otherwise adsorbate-free GaP(110), reaction C2H5* + H* → C2H6(g) (recombinative desorption) at two bonded surface atoms (Ga-C2H5 and P-H), cell area 1.25 nm² by RPBE//r²SCAN+rVV10 (remark: r2SCAN+rVV10 missed its lab check on barriers; a higher saddle may lie on the way) -> activation barrier 1.72 eV, reverse barrier (from the adsorbed products) 2.00 eV
β-Si3N4(0001) with 6.0 NH2 and 6.0 NH per nm², reaction B-N-H* + SiH2Cl2 → B-N-SiH2Cl* + HCl (next cycle's ligand exchange; following N-H* + BCl3 → N-BCl2* + HCl and then N-BCl2* + NH3 → N-BCl(NH2)* + HCl and then N-BCl(NH2)* + NH3 → N-B(NH2)2* + HCl; the grafted B is bonded to one NH of the surface), 1.50 nm² cell by HSE06-D3(BJ)//r²SCAN+rVV10 (remark: r2SCAN+rVV10 missed its lab check on barriers) -> activation barrier (from the adsorbed state) 0.50 eV, transition-state energy (relative to the separated reactants) -0.23 eV, reverse barrier (from the adsorbed products) 0.77 eV, overall barrier (largest rise from any state to a later one, desorption included) 1.21 eV